DFT results

monoclinic (P21/c) HfO2 with N on 9.38% of the anion sites and compensating vacancies on 4.69% of the O sites, stress-free, Hf32O55N6 cell
functional: r²SCAN
remark: not checked against measurements
theoretical band gap (counting any defect levels): 3.77 eV

tetragonal P42/nmc ZrO2 with Sr substituting 3.12% of the cation sites and charge-compensating vacancies on 1.56% of the O sites, -2% biaxial strain relative to the polar phase's (111) plane, lowest-energy orientation for this phase, one Zr31SrO63 SQS cell
functional: LDA
remark: not checked against measurements
theoretical band gap (counting any defect levels): 3.88 eV

(Zn, O)-codoped zb-AlN (Zn on 2.08% of cation sites, O on 2.08% of anion sites), σ = 0, single SQS configuration, Al47ZnN47O
functional: LDA
remark: the same calculation in HSE06 missed its lab check
theoretical band gap (counting any defect levels): 2.92 eV

zinc-blende phase of Al0.67Sc0.33N in which zinc substitution for 18.8% of the cations is compensated by vacancies on 6.25% of the nitrogen sublattice, σ = 0, single SQS configuration, Al23Sc16Zn9N45
functional: HSE06 on r²SCAN+rVV10 geometries
remark: this method missed its lab check
theoretical band gap (counting any defect levels): 2.18 eV

wz-AlN with O impurities on 12.5% of anion lattice sites, compensated by vacancies on 4.17% of cation lattice sites, fully relaxed Al46N42O6 supercell
functional: HSE06
remark: this method missed its lab check
theoretical band gap (counting any defect levels): 4.54 eV

polar orthorhombic (Pca21) HfO2 with Y on 6.25% of the cation sites, Ti on 3.12% of the cation sites and compensating vacancies on 1.56% of the O sites, stress-free, one quasi-random Hf29Y2TiO63 cell
functional: PBEsol
remark: not checked against measurements
theoretical band gap (counting any defect levels): 2.68 eV

Sc-doped wurtzite GaN with Sc on 25% of cation sites, (0001) film under 0% biaxial strain, one quasirandom Ga36Sc12N48 supercell, lowest of the unconstrained polarization-reversal paths found, 48 f.u. reversed
functional: HSE06 on r²SCAN+rVV10 geometries
theoretical band gap (at the transition state): 3.39 eV

Al,Ge-codoped t-Hf0.5Zr0.5O2 (P42/nmc) with 6.25% Al and 3.12% Ge on the cation sublattice and 1.56% of O sites vacant for charge compensation, σ = 0, single SQS configuration, Zr15Hf14Al2GeO63
functional: HSE06
remark: not checked against measurements; the tetragonal cell is distorted, and is tetragonal only on average
theoretical band gap (counting any defect levels): 5.68 eV

polar orthorhombic (Pca21) ZrO2 with Al on 12.5% of the cation sites and Nb on 12.5% of the cation sites, stress-free, one quasi-random Zr24Al4Nb4O64 cell, uniform polarization reversal with the polar and spacer layers swapping roles
functional: HSE06 on r²SCAN+rVV10 geometries
theoretical band gap (at the transition state): 4.65 eV

rutile TiO2, (001) film clamped to the lattice of MoO2, space group I-4
functional: LDA
remark: not checked against measurements
theoretical band gap: 2.25 eV

Zr-substituted rutile TiO2 (1 Zr_Ti per 8-f.u. cell), P1 phase, epitaxially strained in the (110) plane to match IrO2
functional: DD-PBE0 on r²SCAN+rVV10 geometries
remark: not checked against measurements; for one orientation of the dopants
theoretical band gap: 3.30 eV

polar orthorhombic (Pca21) HfO2 with Se on 6.25% of the anion sites, unstressed, Hf32O60Se4 simulation cell, polarization switching of 32 f.u. along the lowest unconstrained path identified
functional: HSE06 on r²SCAN+rVV10 geometries
theoretical band gap (at the transition state): 3.42 eV

perovskite BaTiO3 with 2 La for Ba and 1 Ba vacancy in 8 formula units, lowest arrangement found, stress-free, space group Cm
functional: HSE06 on r²SCAN+rVV10 geometries
remark: not checked against measurements
theoretical band gap: 3.65 eV

wurtzite AlN alloyed with Ca and Ti at 8.33% and 8.33% of the cation sites, respectively, σ = 0, single SQS configuration, Al40Ca4Ti4N48
functional: HSE06 on r²SCAN+rVV10 geometries
remark: this method missed its lab check
theoretical band gap (counting any defect levels): 2.96 eV

silicon-doped monoclinic ZrO2, S.G. P21/c, 6.25% cation-site doping, 3.12% of O sites vacant and uncompensated, σ = 0, single SQS configuration, Zr30Si2O62
functional: r²SCAN
remark: not checked against measurements
theoretical band gap (counting any defect levels): 1.28 eV

polar orthorhombic ZrO2 (space group Pca2_1) with 6.25% of the cations replaced by Y and 6.25% by Ta, (001)-oriented film at -2% epitaxial strain, biaxial, one Zr28Y2Ta2O64 special quasirandom structure, uniform switching through the t-phase
functional: HSE06 on r²SCAN+rVV10 geometries
theoretical band gap (at the transition state): 5.36 eV